Computed values

Y2O3 (space group Ia-3), bixbyite-type structure, in tension along [100], other stresses relaxed by DFT (r2SCAN) (remark: past the first instability in r2SCAN) => strain energy (at 24.4% tensile strain) 449.4 meV/atom, strain energy (at 25% tensile strain) 466.8 meV/atom
LiNbO₃ (space group R3c, #161), LiNbO₃-type, equibiaxial tensile strain in the (11-20) plane, relaxed along the plane normal by DFT (r2SCAN) => strain energy (at 0.8% biaxial strain) 0.9 meV/atom, strain energy (at 2% biaxial strain) 6.0 meV/atom, strain energy (at 4% biaxial strain) 23.2 meV/atom, strain energy (at 6% biaxial strain) 49.3 meV/atom